DFT results

We ran r²SCAN on the (110) surface of gasparite-(La) (lanthanum arsenate) and found that its surface energy σ is 0.56 J m-2.
We ran r²SCAN on MgCdZn2Be4Te8 [P1] and found that its ΔHf is -0.55 eV/atom.
When cubic Bi3Sb5O12 [I-43m] is calculated with r2SCAN+rVV10, the density is 7.19 g/cm³ and the cohesive energy is 4.20 eV/atom.
When orthorhombic Ni4ScGe [Cmmm] is calculated with r²SCAN, the net spin moment is 0.00 Bohr magnetons per atom.
When Ba4Ta2O9 [P63/m] is calculated with G0W0 with spin-orbit coupling, the calculated VBM–CBM gap is 6.09 eV.
When orthorhombic AlMoSi [Fdd2] is calculated with r²SCAN, the root mean square Fermi velocity is 2.89 10⁵ m/s, the a-axis plasma frequency is 2.45 eV, the ωp,b is 1.67 eV and the c-axis plasma energy ħω_p is 2.32 eV.
We ran r²SCAN on Al4Si2C5 [P21/c] and found that its net spin moment is 0.00 Bohr magnetons per atom.
When LaOI [P4/nmm] is calculated with r²SCAN, the ΔHf is -3.08 eV/atom.
We ran r2SCAN+U on triclinic Ti15Gd15NaPO48 [P1] and found that its density is 6.88 g/cm³ and its energy relative to competing phases is 55 meV/atom.
When Er2MnN3 [Immm] is calculated with r²SCAN (remark: 4f moments left out), the maximum local moment m_max is 2.70 Bohr magnetons, the net magnetization is 0.00 T and the energy gain of the FM state over the most stable alternative spin configuration is -235 meV per magnetic atom.
When the (100) surface of monoclinic GeSiSe3 [P21/c] is calculated with r2SCAN+D4, the ionization potential (IP) is 5.54 eV.
We ran r2SCAN+rVV10 on rhombohedral Sc2Ca2O5 [R-3m] and found that its density is 3.81 g/cm³, its energy relative to competing phases is 77 meV/atom and its cohesive energy is 6.59 eV/atom.
We ran r²SCAN on cubic Li3Ge [Fm-3m] and found that its net spin moment is 0.00 Bohr magnetons per atom.
We ran r2SCAN+rVV10 on Ti3Nb2WO14 [C2/m] and found that its ΔHf is -2.98 eV/atom.
We ran HSE06 on ThMgPN [P4/nmm] and found that its calculated VBM–CBM gap is 1.87 eV.
We ran PBEsol on hexagonal HfScHo2B8 [P6/mmm] and found that its K0 is 202 GPa.
When orthorhombic sodium germanate (Na2GeO3) [Cmc21] is calculated with derived from HSE06, and from the study of self-trapping (r2SCAN, with the carrier's self-interaction removed), with any spin-orbit correction, the calculated bandgap with any SOC correction, minus the depth of the hole polaron level is 2.92 eV.
We ran r2SCAN+rVV10 on monoclinic Rh2AuS4 [P2/m] (remark: the magnetic order is undecided) and found that its maximum local moment m_max is 0.15 Bohr magnetons, its net magnetization is 0.00 T, its abs((N_↑ − N_↓)/(N_↑ + N_↓)) at EF is 0.00 % and its energy gain of the FM state over the most stable alternative spin configuration is -1 meV per magnetic atom.
When monoclinic Nb11CoAs4Te12 [Pm] is calculated with r²SCAN (remark: the magnetic order is undecided), the net spin moment is 0.08 Bohr magnetons per atom.
When tetragonal InMo2Ti [P4/nmm] is calculated with r²SCAN, the ΔHf is -0.07 eV/atom.
We ran r²SCAN on orthorhombic PtPdCsGe2 [F222] and found that its V/N is 26.1 Å³/atom.
We ran r2SCAN+rVV10 on orthorhombic Ga2Zn6HgS9Cl2 [Imm2] and found that its K0 is 43 GPa.
We ran r²SCAN on tetragonal calcium fluoroberyllate (CaBeF4) [I41/amd] and found that its ΔHf is -3.91 eV/atom.
When monoclinic scandium tantalate (ScTaO4) [C2/m] is calculated with r²SCAN, the net spin moment is 0.00 Bohr magnetons per atom.